Computed values

We ran DFT-PBEsol on the band of the O-H stretch of OH bonded to Si (the higher in wavenumber of 2 such; one mode per cell) at the reacting site after the step Y-O-H* + HfCl4 → Y-O-HfCl3* + HCl (earlier: YCp3 binds at O-H and loses Cp as CpH, then H2O replaces the grafted group's Cp with OH, releasing CpH (twice)) on α-cristobalite SiO2(101) with 4.9 single silanols per nm² (1.6 nm² cell) (remark: another conformer than in r2SCAN+rVV10; one OH had gained or lost an atom beforehand, which the equation doesn't show; the product may have lower forms) and found that its mean length of the stretching bonds is 0.970 Å. When the band of the W-F stretch of F bonded to W (one mode per cell) at the reacting site before the step WF5* → WF4* + F* (earlier: WF6 dissociates at its bond to F) on pristine Mo(110) slab (cell area 1.1 nm²) is calculated with r2SCAN+rVV10, the mean length of the stretching bonds is 1.912 Å and the Cartesian force constant between the bond's two atoms (along the bond) is 22.7 eV/Å². When the band of the Al-N stretch of NH2 bonded to Al (mixed with the motion of the slab's own bonds; rock of NH2 bonded to Al; 5 modes per cell) at the reacting site after the step N-H* + HfCl4 → N-HfCl3* + HCl on AlN(10-10) passivated with one NH2 group on every outermost Al and one H atom on every outermost N (cell area 0.9 nm²) is calculated with DFT-PBEsol (remark: the product may have lower forms), the mean length of the stretching bonds is 1.832 Å. When the band of the N-H stretch of hydrogen-bonded NH bonded to two Si (the lower in wavenumber of 2 such; one mode per cell) at the reacting site before the step N-H* + N-Hf(NH2)3* → (N)2Hf(NH2)2* + NH3 (earlier: HfCl4 binds at N-H and loses Cl as HCl, then NH3 replaces the grafted group's Cl with NH2, releasing HCl (three times)) on β-Si3N4(0001) with NH2 and NH coverages of 6.0 and 6.0 nm⁻² (cell area 1.5 nm²) is calculated with DFT-PBEsol, the mean length of the stretching bonds is 1.055 Å. When the band of the Hf-N stretch of NH bonded to Hf and Si (one mode per cell) at the reacting site after the step N-H* + HfCl4 → N-HfCl3* + HCl on Si(100)-(2×1) with 0.5 ML NH2 and 0.5 ML H (one of each on every dimer, NH2 all on one side of the row) (cell area 1.2 nm²) is calculated with rev-vdW-DF2 (remark: the product may have lower forms), the mean length of the stretching bonds is 2.008 Å. When the band of the symmetric Ru-C stretch of CH bonded to two C and Ru (one mode per cell) at the reacting site after the step Ru(EtCp)2 → C14H17Ru* + H* (Ru(EtCp)2 dissociates at a C-H bond of an ethyl's CH3) on pristine Ir(111) slab (cell area 1.0 nm²) is calculated with DFT-PBEsol (remark: the product may have lower forms), the mean length of the stretching bonds is 2.164 Å. We ran DFT-PBEsol on the band of the Si-H stretch of SiH2 bonded to N and O (the lower in wavenumber of 2 such; one mode per cell) at the reacting site before the step O-H* + O-SiH2(NHtBu)* → (O)2SiH2* + tBuNH2 (earlier: SiH2(NHtBu)2 binds at O-H and loses NHtBu as tBuNH2) on amorphous InGaZnO4 with 6.9 OH/nm² (cell area 1.2 nm²) (remark: one small patch, and a learned potential made the glass) and found that its mean length of the stretching bonds is 1.504 Å. We ran rev-vdW-DF2 on the band of the symmetric Al-C stretch of CH3 bonded to Al (3 modes per cell) at the reacting site after the step O-SiMe3* + Al2Me6 → O-Al2Me5* + SiMe4 (earlier: SiMe3(NMe2) binds at O-H and loses NMe2 as HNMe2) on hydroxyl-covered (0001) face of alpha-Al2O3 with 15.3 bridged OH groups/nm² (cell area 1.4 nm²) (remark: the product may have lower forms) and found that its mean length of the stretching bonds is 1.993 Å.